With ωB97M-V//ωB97X-D3(BJ), we obtain for the gas-phase dissociative electron attachment e⁻ + PMe2(NiPr2) → PMe2⁻ + NiPr2 (remark: not checked against measurements) a 0 K thermochemical threshold energy of 2.37 eV.
With r2SCAN, we obtain for an In atom (neighbours O at 2.05, 2.07, 2.16, 2.19 and 2.29 Å; nearest metal In at 3.16 Å; 1.97 Å from the defect) at an O vacancy (charge +2; the missing O was bonded to 4 In; nearest metals In at 2.0 Å, In at 2.3 Å, In at 2.5 Å, In at 2.6 Å and In at 3.1 Å) in amorphous oxide with a metal composition of In:Ga:Zn = 4:1:1 (remark: such values missed their lab check, which had only other elements; a learned potential made the glass; includes a lasting rearrangement of the glass) a quadrupole coupling constant C_Q of ¹¹⁵In of -220 MHz and a η_Q of 0.26.
Calculations on Ge on In's site next to Mg on In's site in bixbyite In2O3 in Ia-3 (in its lowest form at each charge) with DD-r²SCAN (remark: not checked against measurements) yield a lowest principal value of the force dipole tensor at defect charge q = 0 (positive when it dilates the crystal) of -19.4 eV, a middle principal value of the elastic dipole tensor P_ij at q = 0 (positive = expands the crystal) of -17.5 eV and a largest principal value of the elastic dipole tensor in charge state 0 (positive for lattice expansion) of -14.5 eV.
With ωB97M-V//r²SCAN+rVV10, we obtain for the reaction ZrBr2* + F* + HBr(g) → ZrBr3* + HF(g) at the added Zr atom (originally bonded to 6 F) on β-ZrF4(100) decorated with a single ZrF4 unit (cell area 1.54 nm²) (remark: not checked against measurements; a state may be metastable) a reaction energy of the ligand's uptake of 0.34 eV.
With RPBE//r²SCAN+rVV10, we obtain for the etch step *TaOF2 + *F → TaOF3(g) (the Ta is an adatom, and takes F from the terrace) on Ta(110) with a terrace F density of 7.3 per nm² (cell area 1.23 nm²) (remark: not checked against measurements) a reaction energy with the separated products as the final state of 1.55 eV, a surface reaction energy before product desorption of 0.52 eV, an energy change on desorption of the gaseous product of 1.03 eV, a ΔE_rxn with the product adsorbed in its lowest-energy form found of 0.01 eV and an energy to desorb the gaseous product from its lowest-energy adsorbed form found of 1.55 eV.
With RPBE//rev-vdW-DF2, we obtain for the loss of one H atom from adsorbed NH3 to the Mo(321) surface, leaving NH2* and H*, at a CO precoverage of 9.0 per nm² (A = 1.11 nm²) (remark: the layer has a lower arrangement that the search missed; the search may have missed a lower arrangement of the layer) an energy barrier for the surface reaction from the adsorbed initial state of 1.33 eV and a transition-state destabilisation relative to the clean surface, both energies referenced to the gas (positive = less stable) of 0.92 eV.
With HISS, we obtain for O-site S (S_O) in cassiterite (tin dioxide) (μ_tot(q = +6) = 0 μB, μ_tot(q = +5) = 1 μB, q = +5 in a metastable atomic configuration) (remark: it has rearranged away from the named sites; one charge is never the lowest (negative U); the same atoms are lower as another defect; an unsure charge correction; from an extrapolated curve; such values missed their lab check) a relaxation energy in charge state +5, from the equilibrium geometry of charge state +6 of 2.93 eV.
Calculations on Mo in place of one Si atom in the top plane of the Si/Ti-terminated TiSi(210) surface (axes b < c < a) with rev-vdW-DF2 yield a vertical position of Mo above the clean surface's outermost atoms of 0.29 Å, a deviation of the molybdenum atom from the regular lattice position of 0.29 Å, a closest molybdenum–titanium contact distance of 2.43 Å, a closest molybdenum–silicon contact distance of 2.53 Å, an AIM atomic charge q_Mo of -0.88 e and a maximum host-atom displacement Δr_max of 0.19 Å.
With r2SCAN, we obtain for O on C's site next to a vacancy of C in 4H-SiC in P63mc (on the hexagonal site of C and the quasi-cubic site of C, net spin 1 μB at charge +1 and 0 μB at charge 0) (remark: from an extrapolated curve; such barriers missed their lab check, and real ones can be far lower) an E_b,n (classical, CC diagram, q = +1 before capture) of 0.33 eV and a classical hole-capture energy barrier from the crossing of the configuration-coordinate curves, initial charge 0 of 0.72 eV.
With HSE06, we obtain for a Ga–Ga defect pair (Ga_Si–Ga_Si) in zinc-blende Si0.5Ge0.5 in F-43m, No. 216 (an ordered alloy, charge -1, spin 1/2, about C2v symmetry, nucleus: Ge with 3 Si at 2.39 to 2.40 Å and 1 Ga at 2.45 Å, 3.92 Å from the atom with the most spin, mean of 2 alike) (remark: the cell is far too small for this state; the isotropic part lacks core polarization) a smallest-magnitude principal value of the ⁷³Ge hyperfine tensor of -4.34 MHz, a principal HFCC A(⁷³Ge), intermediate in magnitude of -4.62 MHz and a ⁷³Ge A-tensor eigenvalue of largest magnitude of -15.5 MHz.
Calculations on the reaction Al(CH3)3* → Al(CH3)2* + CH3* on Al/Rh-terminated RhAl(110) precovered with 11.9 F per nm² (1.01 nm² cell) with rev-vdW-DF2 (remark: this method missed its lab check on clean surfaces' barriers; the layer has a lower arrangement that the search missed; the saddle has no imaginary mode on a rigid slab; the surface itself rearranges; counts from the reactant's rearranged layer; may include a further rebuilding of the surface; it binds differently on the clean surface; the clean surface's value is doubtful) yield a transition-state destabilisation relative to the clean surface, both energies referenced to the gas (positive = less stable) of -0.39 eV.
With rev-vdW-DF2, we obtain for the reaction IrCp(CO)2* + O* → IrCp(CO)* + CO2* on Ir(211) precovered with 7.7 O per nm² (A = 1.82 nm²) (remark: this method missed its lab check on clean surfaces' barriers; an adsorbed state may be short-lived; the barrier may be too low, as DFT didn't follow the whole path; DFT didn't follow the whole path) a barrier height from the separately adsorbed reactants of 1.83 eV.
With HSE06 (partly with r²SCAN force constants) + T-matrix, we obtain for In on Al's site in zinc-blende AlP in F-43m (neutral) (remark: not checked against measurements) a first (lowest) phonon-scattering resonance frequency, from phase shifts, whether sharp or broad of 2.5 THz.
With rev-vdW-DF2, we obtain for the reaction Ru(dmpd)2* + O* → Ru(dmpd)* + CH3C(CH2)CHC(CH2)(CH3)O* on Ru(10-15) precovered with 5.9 O per nm² (1.69 nm² cell, dmpd: 2,4-dimethylpentadienyl) (remark: this method missed its lab check on clean surfaces' barriers; the layer rearranges into a higher form than its reference, and a lower one may exist; the search may have missed a lower arrangement of the layer; DFT didn't follow the whole path; it binds differently on the clean surface; the clean surface's cell may differ in width; the clean surface's value is doubtful) a transition-state destabilisation relative to the clean surface, both energies referenced to the gas (positive = less stable) of 1.36 eV.
Calculations on Hf–O bond cleavage in Hf(OH)3-OHf(OH)3 (a cluster model of HfO2) by H2O2 in aqueous solution with the reagent's O–O bond left intact (explicit solvation by 3 further H2O, 1 mol dm⁻³ etchant, mechanism in which the metal first coordinates the new ligand) with ωB97M-V/C-PCM//B3LYP-D4 (remark: this method missed its lab check; in ωB97M-V/SMD it lies below a neighboring minimum, so is no barrier from that side; includes the metal's uptake of water; the metal may hold too few waters; forms with a further bridge, which can be much lower, were left out) yield a ΔG(separated reactants → TS2) at 25 °C (H transfer) of -152.5 kJ mol⁻¹ and a Gibbs energy ΔG of transition state 3 (hydrogen transfer step) with respect to infinitely separated reactants at 25 °C of -168.2 kJ mol⁻¹.
With PBEsol on r²SCAN geometries, we obtain for Li migration by the vacancy mechanism in Al in Fm-3m (on Al's site, paired with a vacancy of Al) (remark: the same calculation in r2SCAN missed its lab check on differences between solutes) an intrinsic diffusion activation energy (equilibrium vacancies) of 1.40 eV and a Q at fixed vacancy concentration of 0.70 eV.